{"formula": "Ta2ZrMoP4", "sg": "Pmm2", "case": "on the lattice of Ta2NbMoP4", "xc": "r2SCAN", "density of states within about 0.2 eV of the Fermi level [states/eV per atom]": 0.228}
{"formula": "Sn3SSe2Te3", "sg": "P3m1", "xc": "HSEsol+SOC", "density of states within about 0.2 eV of the Fermi level [states/eV per atom]": 0.327}
{"formula": "Ti3S2Se4", "sg": "P-3m1", "case": "on the lattice of Ge3S2Se4", "xc": "LDA (VWN)", "density of states within about 0.2 eV of the Fermi level [states/eV per atom]": 0.301}
{"formula": "FeWB4", "sg": "Immm", "xc": "PBEsol", "density of states within about 0.2 eV of the Fermi level [states/eV per atom]": 0.545, "spin polarisation near the Fermi level [%]": -11.39, "shear modulus (Hill average) [GPa]": 129.0, "Young's modulus (Hill average) [GPa]": 337.1, "largest spin moment on one atom [μB]": 2.112, "Poisson's ratio (Hill average)": 0.307}
{"formula": "ScTiMn4", "sg": "F-43m", "xc": "r2SCAN+rVV10", "remark": "doubtful", "density of states within about 0.2 eV of the Fermi level [states/eV per atom]": 0.444, "spin polarisation near the Fermi level [%]": 56.96, "largest spin moment on one atom [μB]": 1.425}
{"formula": "ZrVCu2Ge4", "sg": "P4mm, tetragonal", "case": "on the lattice of NbVCu2Ge4", "xc": "HSE06", "density of states within about 0.2 eV of the Fermi level [states/eV per atom]": 0.136}
{"formula": "Ba2SrY", "sg": "Cmmm, orthorhombic", "xc": "LDA", "density of states within about 0.2 eV of the Fermi level [states/eV per atom]": 1.194, "mean Fermi velocity [10⁵ m/s]": 2.553}
{"formula": "AgInSe2", "sg": "R-3m", "xc": "optB88-vdW", "density of states within about 0.2 eV of the Fermi level [states/eV per atom]": 0.344, "mean Fermi velocity [10⁵ m/s]": 4.008}
{"formula": "Y6Al2O", "sg": "Fm-3m, cubic", "xc": "PBEsol", "remark": "doubtful: the average over energy may be far from the value at the Fermi level itself, and can even change the other way", "density of states within about 0.2 eV of the Fermi level [states/eV per atom]": 0.768}
{"formula": "Mg6CdZn", "sg": "I4/mmm", "xc": "HSE06", "density of states within about 0.2 eV of the Fermi level [states/eV per atom]": 0.306}
{"formula": "ZrTiGe2Si2", "sg": "C2, monoclinic", "xc": "rSCAN", "density of states within about 0.2 eV of the Fermi level [states/eV per atom]": 0.338}
{"formula": "Ir4NbV3", "sg": "I4/mmm, tetragonal", "xc": "optPBE-vdW", "density of states within about 0.2 eV of the Fermi level [states/eV per atom]": 1.102}